Calculated properties

- In2Se (P-3m1): HSE06+D3 density ρ 6.63 g/cm³, E_hull (compound itself excluded from the hull) 77 meV per atom [expt.: In2Se (phase not stated): density = 6.17 g/cm³]
- PbCd2O4 (Pbam): r2SCAN density ρ 8.78 g/cm³, E_hull (compound itself excluded from the hull) -14 meV per atom, cohesive energy per atom 3.51 eV atom⁻¹
- Na3NbO4 (Pmn2_1): r2SCAN+U density ρ 2.99 g/cm³, E_hull (compound itself excluded from the hull) 44 meV per atom [expt.: Na3NbO4 (cubic): density = 3.83 g/cm³]
- LaNb7O12 (P2_1/c): r2SCAN+rVV10 density ρ 6.59 g/cm³, E_hull (compound itself excluded from the hull) -17 meV per atom, cohesive energy per atom 7.14 eV atom⁻¹
- sigma-phase Nb2Pt: r2SCAN density ρ 12.41 g/cm³, E_hull (compound itself excluded from the hull) 4 meV per atom, cohesive energy per atom 6.72 eV atom⁻¹, electronic DOS g(EF) 0.93 per eV per atom
- Si3As4 (P-43m): r2SCAN+rVV10 density ρ 4.26 g/cm³, E_hull (compound itself excluded from the hull) 52 meV per atom, cohesive energy per atom 3.87 eV atom⁻¹
- Ba2In2O5 (Ima2): r2SCAN+rVV10 density ρ 6.40 g/cm³, E_hull (compound itself excluded from the hull) 10 meV per atom, cohesive energy per atom 5.04 eV atom⁻¹
- GaGeBi (I4mm): r2SCAN+rVV10 density ρ 8.08 g/cm³, E_hull (compound itself excluded from the hull) 284 meV per atom, cohesive energy per atom 2.93 eV atom⁻¹, electronic DOS g(EF) 0.39 per eV per atom
- NaHf3S6 (P-3m1): r2SCAN+rVV10 density ρ 5.91 g/cm³, E_hull (compound itself excluded from the hull) 26 meV per atom, cohesive energy per atom 5.72 eV atom⁻¹, electronic DOS g(EF) 0.28 per eV per atom
- Fe5Co2 (R-3m): r2SCAN density ρ 8.21 g/cm³, E_hull (compound itself excluded from the hull) -2 meV per atom, cohesive energy per atom 4.82 eV atom⁻¹, electronic DOS g(EF) 0.29 per eV per atom
- Mn3WO6 (R-3): r2SCAN density ρ 6.31 g/cm³, E_hull (compound itself excluded from the hull) 29 meV per atom, cohesive energy per atom 5.59 eV atom⁻¹
- HgIn2GeAs4 (I-42m): r2SCAN+rVV10 density ρ 6.27 g/cm³, E_hull (compound itself excluded from the hull) 34 meV per atom, cohesive energy per atom 2.96 eV atom⁻¹, electronic DOS g(EF) 0.00 per eV per atom
- α-PbO2-type GeO2 (Pbcn): r2SCAN density ρ 6.31 g/cm³, E_hull (compound itself excluded from the hull) 36 meV per atom, cohesive energy per atom 4.93 eV atom⁻¹ [expt.: GeO2 (rutile, P42/mnm): density = 6.2777 g/cm³ (298 K, X-ray density); GeO2 (tetragonal, P42/mnm): cohesive energy = 4.9919 eV per atom (0 K)]
- Ag2CdSnTe2Se2 (P1): r2SCAN+rVV10 density ρ 5.89 g/cm³, E_hull (compound itself excluded from the hull) 37 meV per atom, cohesive energy per atom 3.00 eV atom⁻¹
- BaAg6Ge2 (P4/mmm): r2SCAN+rVV10 density ρ 8.50 g/cm³, E_hull (compound itself excluded from the hull) 42 meV per atom, cohesive energy per atom 3.44 eV atom⁻¹, electronic DOS g(EF) 0.30 per eV per atom
- PrGeSi (I4_1md): r2SCAN density ρ 5.99 g/cm³, E_hull (compound itself excluded from the hull) 67 meV per atom, electronic DOS g(EF) 0.43 per eV per atom